Computed values

half-Heusler TiRhSb (space group F-43m) by r2SCAN meta-GGA → strongest Raman line 230 cm-1, strongest Raman line percent of area 78, strongest Raman line efficiency 7700 ×10⁻⁹ per cm per sr, total Raman efficiency 9900 ×10⁻⁹ per cm per sr, mean electronic permittivity 17.29
Mg4Te3Se (space group P-4m2), electrons by HSE06 + SOC → Seebeck coefficient at 600 K (doping 1e+18 per cm³) -394 μV/K, Seebeck coefficient at 600 K (doping 1e+19 per cm³) -205 μV/K, Seebeck coefficient at 600 K (doping 1e+20 per cm³) -72 μV/K
CaSn2O5 (space group P-1) by r2SCAN meta-GGA → formation energy -2.19 eV per atom
SrZnAsF (space group P4/nmm) by HSE06 + SOC → undoped carriers of each sign (900 K) 9.1e+15 per cm³
Sr2Al6O11 (space group Pnnm) by r2SCAN meta-GGA → mean phonon frequency (Sr) 122 cm-1, mean phonon frequency (Al) 472 cm-1, mean phonon frequency (O) 490 cm-1
B2 PdIn by r2SCAN meta-GGA → phonon energy below which half of the resistivity at 77 K lies 7.6 meV
Mo5As4 (space group I4/m) by r2SCAN meta-GGA → phonon-limited resistivity at 300 K 46.0 μΩ cm
SrPdTeO6 (space group P312), at 300 K by r2SCAN meta-GGA → frequency below which heat is carried (50%) 77 cm-1, frequency below which heat is carried (90%) 210 cm-1